Simulation summary

GGA-PBEsol run on orthorhombic ZrMo5 (space group Cmmm, #65) finished: near-Fermi-level density of states (DOS, window half-width ≈ 0.2 eV) = 0.490 states/eV per atom, modulus of rigidity (Hill average) = 98.27 GPa, Young's modulus E in the Hill approximation = 259.0 GPa, Drude plasma energy ħω_p averaged over directions = 6.429 eV, direction-averaged resistivity scaling figure of merit (ρ_0λ) = 9.342 10⁻¹⁶ Ω m², ν_VRH = 0.318
HSE06 run on tetragonal Mg4CuZn (space group I422, #97) finished: min. optical phonon freq. at Γ (imag. as negative) = 116.7 1/cm